Simulation summary

We ran PET-OMat-S (machine-learned potential) on Ag₂LuMg (P4/mmm, No. 123) (remark: without LO-TO splitting) and found that its top zone-centre optical mode is 200 cm⁻¹. We ran DFT-HSE06 on Mg2Cd5Te7 (R3m) (+2.25% biaxial strain in the (0001) plane) and found that its lattice strain Δd/d0 of the (0001) planes is -1.710 %. When ZnIn2GeAs4 (I-42m) is calculated with DFT-PBEsol, the formation energy from the elements is -0.14 eV/atom. When CdCu₄Sn (C2/m, No. 12) is calculated with DFT-PBEsol, the atomic volume is 14.5 A^3/atom.